First-principles data

Compound; Symmetry; Method; Share of polar phonons in the pure crystal's scattering of holes at 300 K [%]; Ratio of the best axis's peak power factor with holes at 300 K by AMSET to the worst axis's at that doping; Peak power factor with holes at 300 K by AMSET along the best axis [μW/(cm K²)]; Conductivity with 10¹⁹ holes per cm³ at 300 K by AMSET [S/cm]; Mobility with 10¹⁹ holes per cm³ at 300 K by AMSET [cm²/(V s)]
SrIn2N2; R-3m; AMSET without the carriers' screening of phonons (r2SCAN's bands fitted to HSE06's, with spin-orbit coupling); 92; 10.9; 23.9; 138; 86
Cu2BeSiTe4; I-42m; AMSET without the carriers' screening of phonons (r2SCAN's bands fitted to HSE06's, with spin-orbit coupling); 86; 1.1; 17.2; 317; 198